First-principles data

| Formula | Space group | Case | Method | Result |
|---|---|---|---|---|
| MgPd2H | P6222 | - | r²SCAN | binding energy averaged over all H atoms in the crystal 0.18 eV atom⁻¹; (V_filled − V_empty)/V_empty for H insertion 8.4 %; energy above the convex hull of competing phases for the host emptied of all hydrogen 57 meV per atom; hull distance of the fully H-depleted structure 57 meV per atom; average H binding energy 0.18 eV |
| MgPd3H | Pm-3m | element: H | r²SCAN | binding energy averaged over all H atoms in the crystal 0.40 eV atom⁻¹; (V_filled − V_empty)/V_empty for H insertion 4.5 %; energy above the convex hull of competing phases for the host emptied of all hydrogen 8 meV per atom; abs(ΔV/V_empty) on insertion of its H 4.5 %; average H binding energy 0.40 eV |